Calculated properties

Formula & System & Functional & Remark & net N deposition per ALD cycle at 100 °C [atoms/nm²] & net Ti deposition per ALD cycle at 100 °C [atoms/nm²] & net N deposition per ALD cycle at 200 °C [atoms/nm²] & net Ti deposition per ALD cycle at 200 °C [atoms/nm²] & net N deposition per ALD cycle at 300 °C [atoms/nm²] & net Ti deposition per ALD cycle at 300 °C [atoms/nm²] \\
\hline
thermal ALD of TiN on N/Ti-terminated TiN(100) from Ti(N(CH3)2)2Cl2, then H2, then NH3 & doses: 10 Pa for 2 s then 100 Pa for 10 s then 100 Pa for 10 s, with 5 s purges & a mean-field microkinetic model on r2SCAN+rVV10//rev-vdW-DF2 (worse than guessing on published processes) & this model missed its lab check; the model lacks some of a nitride's states, so a lack of growth may be false; growth from the precursor alone may be false; the model has no sink for the precursor's carbon, so any that stays limits growth; no growth of TiN; that may be false, as this functional puts deposition too far uphill & 0.00 & 0.00 & 0.00 & 0.00 & 0.00 & 0.00 \\